Calculated properties

[DFT-r2SCAN] Ti4P3 (space group I-43d): real part of the dielectric function at 633 nm = -4.6, imaginary part of the dielectric function at 633 nm = 16
[DFT-r2SCAN] CuAgAl2 (space group P4/mmm): real part of the dielectric function at 633 nm = -21, imaginary part of the dielectric function at 633 nm = 18
[DFT-r2SCAN] Mg3AuGa3Ge2 (space group P-62m): real part of the dielectric function at 633 nm = 6.3, imaginary part of the dielectric function at 633 nm = 43
[DFT-r2SCAN] LuPtAs (space group P63/mmc): real part of the dielectric function at 633 nm = 1.7, imaginary part of the dielectric function at 633 nm = 16
[DFT-r2SCAN] TiNbPd2 (space group P4/mmm): real part of the dielectric function at 633 nm = -11, imaginary part of the dielectric function at 633 nm = 17
[DFT-r2SCAN] V6GeAs (space group Pm-3): real part of the dielectric function at 633 nm = 3.7, imaginary part of the dielectric function at 633 nm = 35
[DFT-r2SCAN] Y2HfZrAs4 (space group P2/m): real part of the dielectric function at 633 nm = 6.4, imaginary part of the dielectric function at 633 nm = 8.0
[DFT-r2SCAN] LaScPd6 (space group P4/mmm): real part of the dielectric function at 633 nm = 20, imaginary part of the dielectric function at 633 nm = 20
[DFT-r2SCAN] MgAu2Sn (space group Pm): real part of the dielectric function at 633 nm = -21, imaginary part of the dielectric function at 633 nm = 21
[DFT-r2SCAN] Ir5ZnGa4 (space group P4/mmm): real part of the dielectric function at 633 nm = 1.8, imaginary part of the dielectric function at 633 nm = 17
[DFT-r2SCAN] Pt2SnBi (space group Pmmn): real part of the dielectric function at 633 nm = -14, imaginary part of the dielectric function at 633 nm = 20
[DFT-r2SCAN] YPd6Ga4 (space group P-6m2): real part of the dielectric function at 633 nm = -4.4, imaginary part of the dielectric function at 633 nm = 17